First-principles data

[DFT-HSE06] Nb2AsP (space group Pc), neutral Nb vacancy (next to 4 As and 2 P), 32-atom cell: computed highest occupied to lowest unoccupied eigenvalue gap = 0.000 eV
[DFT-r2SCAN] BaAlGeF (space group P4/nmm), neutral interstitial Cu, 32-atom supercell: computed highest occupied to lowest unoccupied eigenvalue gap = 0.000 eV
[DFT-HSE06] Ga3PAsSb (space group P3m1), neutral P-on-Ga antisite defect (next to 3 As and 1 P), 36-atom supercell: computed highest occupied to lowest unoccupied eigenvalue gap = 0.000 eV, M_tot per cell = 0.000 Bohr magnetons, maximum local spin moment = 0.000 Bohr magnetons
[DFT-HSE06] haydeeite (MgH6Cu3O6Cl2), neutral Cu vacancy, 36-atom supercell: computed highest occupied to lowest unoccupied eigenvalue gap = 0.519 eV, M_tot per cell = 3 Bohr magnetons, maximum local spin moment = 0.745 Bohr magnetons
[DFT (LDA)] GeAs2Te4 (space group R-3m), C substituting for As, 1-in-8 replacement: computed highest occupied to lowest unoccupied eigenvalue gap = 0.000 eV
[B3LYP] RuGaF6 (space group R-3): computed highest occupied to lowest unoccupied eigenvalue gap = 2.865 eV, maximum local spin moment = 0.740 Bohr magnetons
[B3LYP] BaScAgS2Se (space group Cmcm), Co substituting for Ag, 1 in 6: computed highest occupied to lowest unoccupied eigenvalue gap = 1.775 eV, M_tot per cell = 2 Bohr magnetons, maximum local spin moment = 1.813 Bohr magnetons
[DFT-PBEsol] AgCuHgSnTe4 (space group I-4), neutral Sn vacancy, 32-atom cell (remark: doubtful: the moment doesn't fit the electron count, so bands are partly filled on this k-mesh): computed highest occupied to lowest unoccupied eigenvalue gap = 0.000 eV
[DFT-PBEsol] α-NiMoO4 (space group C2/m), Ti substituting for Mo (site 1 of 2), 1-in-4 replacement: computed highest occupied to lowest unoccupied eigenvalue gap = 0.135 eV
[TASK] InGa5P3As3 (space group Pmm2), neutral P vacancy (next to 3 Ga and 1 In), 24-atom supercell: computed highest occupied to lowest unoccupied eigenvalue gap = 0.000 eV
[DFT-PBEsol] ordered In0.75Al0.25As (space group Pm): computed highest occupied to lowest unoccupied eigenvalue gap = 0.084 eV
[DFT-HSE06] Ta3S5 (space group P1), Cl substituting for S (site 10 of 10), doped with 10% chlorine (remark: doubtful: a hybrid seldom loses a moment, so this one has probably kept a false state from its start): computed highest occupied to lowest unoccupied eigenvalue gap = 0.000 eV, M_tot per cell = 0.000 Bohr magnetons, maximum local spin moment = 0.022 Bohr magnetons
[DFT-HSE06] stannite Cu2ZnGeSe4 (space group I-42m), Al substituting for Ge, 1 in 4: computed highest occupied to lowest unoccupied eigenvalue gap = 0.000 eV
[DFT-HSE06] kyanite (Al2SiO5) (space group P-1), Ru substituting for Si (site 1 of 2), 1-in-4 replacement: computed highest occupied to lowest unoccupied eigenvalue gap = 2.857 eV
[DFT-HSE06] glaserite-type Rb3NaRu2O8: computed highest occupied to lowest unoccupied eigenvalue gap = 2.442 eV, maximum local spin moment = 0.934 Bohr magnetons
[DFT-HSE06] La8PtGe5 (space group I-4), neutral La vacancy (9-fold site), 28-atom supercell: computed highest occupied to lowest unoccupied eigenvalue gap = 0.000 eV
[mBEEF] Sr2CuZn2Sb3 (space group P6_3/mmc), neutral Zn self-interstitial, 48-atom supercell: computed highest occupied to lowest unoccupied eigenvalue gap = 0.000 eV
[DFT-HSE06] In5GaAs4Sb2 (space group Pmm2): computed highest occupied to lowest unoccupied eigenvalue gap = 0.190 eV
[DD-RSH-CAM] Cu2ZnSiSe4 (space group Pmn21), Mn substituting for Si, 1 in 4: computed highest occupied to lowest unoccupied eigenvalue gap = 0.000 eV, M_tot per cell = 3 Bohr magnetons, maximum local spin moment = 4.455 Bohr magnetons
[HSEsol] CsFeF4 (space group Pbcm), Co substituting for Fe, doped with 12.5% cobalt (remark: not the ground state): computed highest occupied to lowest unoccupied eigenvalue gap = 3.288 eV, M_tot per cell = 39 Bohr magnetons, maximum local spin moment = 4.224 Bohr magnetons
[SOGGA] Ga4NPAs2 (space group P-4m2): computed highest occupied to lowest unoccupied eigenvalue gap = 0.000 eV
[DFT (LDA)] InGa6As4Sb3 (space group P1), neutral As vacancy (site 4 of 4), 28-atom supercell: computed highest occupied to lowest unoccupied eigenvalue gap = 0.000 eV
[DFT (LDA)] SnPtS4 (space group P-3m1), neutral Sn interstitial, 36-atom cell: computed highest occupied to lowest unoccupied eigenvalue gap = 0.000 eV
[DFT-r2SCAN] Nb3Te5 (space group P1): computed highest occupied to lowest unoccupied eigenvalue gap = 0.000 eV